{"formula": "BaMg2AuSi", "sg": "I4mm", "xc": "PET-OMat-S (machine-learned potential)", "K_0 [GPa]": 46}
{"formula": "tetragonal CuAg2Mg", "sg": "I4/mmm, tetragonal", "xc": "PBEsol", "K_0 [GPa]": 101}
{"formula": "Fe6InGaB", "sg": "P-6", "xc": "PET-OMat-S (machine-learned potential)", "K_0 [GPa]": 118}
{"formula": "monoclinic Mg2SeBr2", "sg": "C2/m, monoclinic", "xc": "r²SCAN+D3(BJ)", "K_0 [GPa]": 29}
{"formula": "rhombohedral Cu4Co3", "sg": "R3m, rhombohedral", "xc": "MEAM (force field)", "K_0 [GPa]": 177}
{"formula": "A15 PtTi3", "xc": "HSE03", "K_0 [GPa]": 174}
{"formula": "tetragonal Al2ScCu3SiSe8", "sg": "P-4, tetragonal", "xc": "PET-OMat-S (machine-learned potential)", "K_0 [GPa]": 50}
{"formula": "monoclinic Ta3Zr2Ge4", "sg": "P21/c, monoclinic", "xc": "PET-OMAD-S (machine-learned potential)", "K_0 [GPa]": 159}